Simulation summary

bare CoSi2(111), ending in a Si-Co-Si trilayer, surface Co atom (bonded to 7 Si, and to Cl of the adsorbate; 0.5 Å below the adsorbate-free surface's top heavy atom) beside reacted SiH3Cl (split into SiH3 (on Co and Si) and Cl (on Co and Si)), coverage 0.91 per nm² by r2SCAN ΔSCF on r2SCAN+rVV10 geometries (remark: its lab check passed, but had no case like this; its calibration, in a metal, may not carry over; other products may be lower) -> Co 2p3/2 binding energy (referenced to the Fermi level, calibrated to one measured line) 778.23 eV